First-principles data

Compound  Symmetry  System  Method  Remark  Result
MgF2  No. 136  rutile-type, tension parallel to [001] (other stress components fully relaxed)  r2SCAN  past the first instability in r2SCAN  transverse strain perpendicular to the loading direction and to [100] at 35% tensile strain -6.1 %; transverse strain perpendicular to the loading direction and to [100] at 37.5% tensile strain -6.3 %; transverse strain perpendicular to the loading direction and to [100] at 40% tensile strain -6.5 %
GaAs  No. 216  ordered alloy with Mn substituting for 1 of 8 Ga atoms, electrically neutral F-43m cell of Ga7MnAs8, tensile test along [111], fully relaxed apart from the imposed strain  r2SCAN  -  transverse strain perpendicular to the loading direction and to [1-10] at 1% tensile strain -0.2 %; transverse strain perpendicular to the loading direction and to [1-10] at 2.5% tensile strain -0.6 %; transverse strain perpendicular to the loading direction and to [1-10] at 5% tensile strain -1.1 %; transverse strain perpendicular to the loading direction and to [1-10] at 7.5% tensile strain -1.5 %; transverse strain perpendicular to the loading direction and to [1-10] at 10% tensile strain -1.8 %; transverse strain perpendicular to the loading direction and to [1-10] at 12.5% tensile strain -2.1 %
NbAl3  No. 139  D022 structure, uniaxial tension along [001] at a constant hydrostatic pressure of 8 GPa, all other stress components relaxed, stress and strain measured from the hydrostatic state  r2SCAN  -  transverse strain perpendicular to the loading direction and to [100] at 1% tensile strain -0.2 %; transverse strain perpendicular to the loading direction and to [100] at 2.5% tensile strain -0.4 %; transverse strain perpendicular to the loading direction and to [100] at 5% tensile strain -0.7 %; transverse strain perpendicular to the loading direction and to [100] at 7.5% tensile strain -0.9 %; transverse strain perpendicular to the loading direction and to [100] at 10% tensile strain -1.1 %; transverse strain perpendicular to the loading direction and to [100] at 12.5% tensile strain -1.3 %
AlN  No. 186  ordered alloy with B substituting for 1 of 8 Al atoms, wurtzite, charge-neutral Al7BN8 supercell, space group P3m1, uniaxial tension along [0001], other stress components relaxed  r2SCAN  the structure may change to another form before the highest stress  transverse strain ε_[2-1-10] under an applied tensile strain of 14.4% -1.6 %; transverse strain ε_[2-1-10] under an applied tensile strain of 14.7% -1.7 %; transverse strain ε_[2-1-10] under an applied tensile strain of 15.3% -1.7 %; transverse strain ε_[2-1-10] under an applied tensile strain of 16.6% -1.7 %; transverse strain ε_[2-1-10] under an applied tensile strain of 17.8% -1.7 %; transverse strain ε_[2-1-10] under an applied tensile strain of 18.4% -1.7 %